DFT results

Pd5In in R32, #155, Zn atom occupying a Pd lattice site (next to 2 In and 10 Pd), 1 in 20 | HSE12 (remark: doubtful) | electronic DOS in a window of about ±0.4 eV centered on the Fermi energy: 0.306 states/eV per atom
Cs2Rb2KNaAs2 in P3m1 | LDA (remark: doubtful: it includes the strain energy of another functional's geometry) | excess enthalpy over a mechanical mixture of P-6m2 Rb4KNaAs2 and P-6m2 Cs4KNaAs2: 5.221 meV per atom
TiWNi2Si2(010) slab in P2_1/m, #11, 7.2 Å film | GAM | workfunction: 4.44 eV
AuCu5Sn6 in R-3, (11-20) surface, 7.2 Å film | r2SCAN+D3(BJ)-ATM+SOC | workfunction: 4.36 eV
HfNb5Mn4Ru2 in I4mm, close pair | r2SCAN | shortest Hf–Hf distance: 3.067 angstrom
BaIrSO in P2_1/m, #11 | HISS | electronic DOS in a window of about ±0.4 eV centered on the Fermi energy: 0.291 states/eV per atom
SrTa4O11 in P6_322, #182, Hf atom occupying a Ta lattice site (site 2 of 2), 1 in 8 | r2SCAN | total spin moment ms of the cell: 1 Bohr magnetons | maximum site-projected spin moment: 0.411 Bohr magnetons
USi3 in Pm-3m, #221, Y atom occupying a U lattice site, 1 in 8 | PBEsol | unit cell dimension a: 3.994 angstrom | mean dopant–neighbour distance over the 12 closest atoms: 2.838 angstrom | ΔV/V (per-atom volumes): 0.714 %